First-principles data

Calculations on Al₇Cu₂La₂Ca (R3̄m) with r2SCAN yield a resistivity–mean free path product along the worst axis of 24.2 ×10⁻¹⁶ Ω m².
With r2SCAN, we obtain for Ti₂In₂MnS₆ (C2/m) a d ln μ/d ln V of the magnetic moment μ of 0.06 and a bulk modulus of 36.7 GPa.
With r2SCAN+rVV10, we obtain for ordered La₃PSe₀.₅S₁.₅ (C2/m) a plasma frequency ωp of 3.96 eV, a vF,rms of 6.20 ×10⁵ m/s, a product of electrical resistivity ρ and carrier mean free path λ of 20.4 ×10⁻¹⁶ Ω m², an ωp,min of 3.61 eV, a maximum plasma frequency of 4.26 eV and a resistivity scaling figure of merit ρλ for the best axis of 18.3 ×10⁻¹⁶ Ω m².
With r2SCAN, we obtain for Y3SnS2 (P-3m1) a CIE L* of 70, a CIE a* of 3, a CIELAB b* (+ yellow, − blue) of 9 and a C*ab of 9.
With r2SCAN, we obtain for Ga₃Pt₂Y₂ (C2/m) a DOS at EF with SOC of 0.56 per eV per atom.
With r2SCAN, we obtain for NaPtUS3 (Cmcm) an E_above_hull of 120 meV/atom, a crystal binding energy relative to isolated atoms of 4.80 eV per atom, a density of 7.04 g/cm3 and an E_form (SOC) of -1.282 eV per atom.
With r2SCAN, we obtain for Pd4CuAg4 (I4/mmm) an Im ε_inter at ħω = 0.5 eV of 24, an Im ε_inter at ħω = 0.75 eV of 19, an Im ε_inter at ħω = 1 eV of 18, an Im ε_inter at ħω = 1.25 eV of 21, an Im ε_inter at ħω = 1.5 eV of 20 and an Im ε_inter at ħω = 2 eV of 14.
Calculations on WRu3 (Pmmn) with r2SCAN yield a mean Bader basin volume V_Bader of W of 13.3 Å^3 and a mean Bader basin volume V_Bader of Ru of 14.3 Å^3.
With r2SCAN, we obtain for Rh₅V₄Sb₅ (I4̄) an electron occupation of the 5p subshell per antimony atom of 3.5 and a VBM-referenced center of mass of the occupied Sb 5p partial DOS of -3.29 eV.
Calculations on MgAl2Ge2 (P-3m1) with r2SCAN yield an orbital-resolved DOS at EF for Al 3p (eV⁻¹ per Al atom) of 0.037, an orbital-resolved DOS at EF for Ge 4s (eV⁻¹ per Ge atom) of 0.009 and an orbital-resolved DOS at EF for Ge 4p (eV⁻¹ per Ge atom) of 0.12.
With r2SCAN, we obtain for ZnY (Pnma) a single-crystal elastic constant C11 of 82.8 GPa, a single-crystal elastic constant C12 of 49.6 GPa, a single-crystal elastic constant C13 of 38.9 GPa, a single-crystal elastic constant C22 of 109 GPa, a single-crystal elastic constant C23 of 40.0 GPa and a single-crystal elastic constant C33 of 124 GPa.
Calculations on K4RaU3O12 (R-3m) with r2SCAN shifted to the HSE06 gap with spin–orbit coupling yield a direct optical absorption onset E_onset at 1 μm⁻¹ of 3.71 eV, a theoretical optical absorption onset relative to Eg of 0.27 eV, a direct optical absorption onset E_onset at 10 μm⁻¹ of 4.46 eV, a direct-transition absorption coefficient α(589 nm) of 0.00 per μm and an ideal PCE at 0.5 μm absorber thickness (direct transitions only) of 0.6 %.